Simulation summary

formula; space group; system; method; result
indium gallium zinc oxide; R3m; manganese-on-zinc substitution, substituted fraction x = 1/4; r2SCAN; "net spin magnetic moment per cell 5 μB; largest single-site spin moment (m_max) 4.201 μB"
rubidium copper oxide (RbCuO2); Cmcm; (100) facet, t_film = 9.7 Å; HISS; calculated VBM–CBM gap 3.4 eV
Ca-Ag-Zn-Al compound Ca2Ag4Zn3Al; P-4m2; neutral vacancy on the zinc sublattice (5-fold site), periodic cell with 30 atoms; mTASK; N(E) within ~0.4 eV of EF 0.361 states/eV per atom
Al3GaAs4; P-43m; -; r2SCAN; B0 76 GPa
Y-Ag-In compound Y4AgIn; P4/mmm; -; PET-OMat-S (machine-learned potential); "elastic constant C44 40.83 GPa; VRH Poisson's ratio 0.278; longitudinal wave speed cL in a polycrystal 3.805 km s⁻¹; aggregate shear-wave velocity VS 2.109 km s⁻¹; elastic Debye temperature θD 229.9 K"
tin telluride (Sn5Te7); P-3m1; -; r2SCAN+rVV10; E_form -0.2 eV atom⁻¹
tetragonal ADA (H6AsNO4); -; phosphorus-on-nitrogen substitution, substituted fraction x = 1/4; DD-r2SCANH; "calculated largest Eg near the Fermi energy 8.625 eV; calculated energy separation between the highest filled and lowest empty states 8.625 eV"
cesium mercury fluoride (Cs2HgF6); Fm-3m; (110) facet, t_film = 6.4 Å; r2SCAN; surface energy per unit area 0.1 J/m2